Calculated properties

We ran PBEsol on r²SCAN+rVV10 geometries on a free-standing (011) slab of polar orthorhombic (Pca21) Hf0.5Zr0.5O2 with 8 cation layers (polar axis c, Hf and Zr in alternate planes, with 1 × (3 O replaced by 2 N) on each face per 37 Å² cell) (remark: not checked against measurements; includes the effect of the field from its faces' net charge; the bare film is only metastable) and found that its formation energy from the clean slab per 2 N substituted for 3 O (NH3 consumed, H2O released, negative if exothermic) is 3.686 eV.
When a free-standing (101) slab of polar orthorhombic (Pca21) HfO2 with 8 cation layers (polar axis c, with 3 HF taken up on each face per 36 Å² cell) is calculated with LDA on r²SCAN+rVV10 geometries (remark: not checked against measurements; includes the effect of the field from its faces' net charge; the bare film is only metastable; it may have no barrier to the lower form; only metastable), the average adsorption energy E_ads per HF molecule, referenced to the clean slab (negative if favourable) is -2.222 eV.